Computed values

Li3Ra2TaN4 [C2/c]
functional: r2SCAN meta-GGA
calculated least direct gap with spin-orbit coupling: 2.67 eV

WSe4Cl [P-1]
functional: r²SCAN+rVV10
calculated least direct gap with spin-orbit coupling: 1.54 eV

Ca2YPaO6 [R3]
functional: r2SCAN meta-GGA
calculated least direct gap with spin-orbit coupling: 3.66 eV

Li2TaNbIr2Al2 [P-4m2]
functional: r2SCAN meta-GGA
calculated least direct gap with spin-orbit coupling: 1.08 eV

LiNbI6 [C2/m]
functional: r²SCAN+rVV10
calculated least direct gap with spin-orbit coupling: 0.38 eV

NaTl2Sc3F12 [R-3m]
functional: r2SCAN meta-GGA
calculated least direct gap with spin-orbit coupling: 5.58 eV

BaAg2SnTeS3 [P1]
functional: r²SCAN+rVV10
calculated least direct gap with spin-orbit coupling: 0.90 eV

Cs3Y2BiSe6 [C2/m]
functional: r²SCAN+rVV10
calculated least direct gap with spin-orbit coupling: 2.28 eV

Tl2BaI4 [Cmmm]
functional: r²SCAN+rVV10
calculated least direct gap with spin-orbit coupling: 2.06 eV

Mg5Sb3 [Cm]
functional: r²SCAN+rVV10
calculated least direct gap with spin-orbit coupling: 0.93 eV

BaHf(BO3)2 [R-3]
functional: r2SCAN meta-GGA
calculated least direct gap with spin-orbit coupling: 5.40 eV

Na6O(AsO4)I [F-43m]
functional: r2SCAN meta-GGA
calculated least direct gap with spin-orbit coupling: 2.71 eV

Cs2KBi2Br9 [P-3m1]
functional: r²SCAN+rVV10
calculated least direct gap with spin-orbit coupling: 2.08 eV

Ba2CeHgSe5 [Cmc2_1]
functional: r²SCAN+rVV10
calculated least direct gap with spin-orbit coupling: 0.47 eV

Sr5Si2I2 [Cmce]
functional: r²SCAN+rVV10
calculated least direct gap with spin-orbit coupling: 0.26 eV

ordered Hg0.5Zn0.5S [Pmc2_1]
functional: r2SCAN meta-GGA
calculated least direct gap with spin-orbit coupling: 0.97 eV

In2PoS4 [I4/m]
functional: r²SCAN+rVV10
calculated least direct gap with spin-orbit coupling: 2.32 eV

Na2PbI4 [Cmmm]
functional: r²SCAN+rVV10
calculated least direct gap with spin-orbit coupling: 2.68 eV

Au3P11 [Cm]
functional: r2SCAN meta-GGA
calculated least direct gap with spin-orbit coupling: 1.03 eV

C4H6Cl4N2Te [P-1]
functional: r²SCAN+rVV10
calculated least direct gap with spin-orbit coupling: 3.41 eV

BaBiAlS4 [P21/m]
functional: r²SCAN+rVV10
calculated least direct gap with spin-orbit coupling: 1.94 eV

Cu2ZrTeS2 [C2/m]
functional: r2SCAN meta-GGA
calculated least direct gap with spin-orbit coupling: 0.32 eV

Cs2ZrI4Cl2 [C2/m]
functional: r²SCAN+rVV10
calculated least direct gap with spin-orbit coupling: 2.16 eV

NaLiTeF6 [P4_2nm]
functional: r2SCAN meta-GGA
calculated least direct gap with spin-orbit coupling: 4.27 eV

Ca3LaBi3 [P213]
functional: r²SCAN+rVV10
calculated least direct gap with spin-orbit coupling: 0.46 eV

LiTiSn(PO4)3 [R3c]
functional: r2SCAN meta-GGA
calculated least direct gap with spin-orbit coupling: 3.13 eV

Na2HgGeBr6 [R3]
functional: r²SCAN+rVV10
calculated least direct gap with spin-orbit coupling: 2.38 eV

CsKLiI3 [Cmcm]
functional: r²SCAN+rVV10
calculated least direct gap with spin-orbit coupling: 4.26 eV

RbAg2TaBr8 [P-1]
functional: r²SCAN+rVV10
calculated least direct gap with spin-orbit coupling: 0.61 eV

KYSnBr6 [P-31c]
functional: r²SCAN+rVV10
calculated least direct gap with spin-orbit coupling: 3.70 eV

SrSbAsO6 [P312]
functional: r2SCAN meta-GGA
calculated least direct gap with spin-orbit coupling: 4.09 eV

LiAuIn2Se4 [I-42m]
functional: r²SCAN+rVV10
calculated least direct gap with spin-orbit coupling: 0.58 eV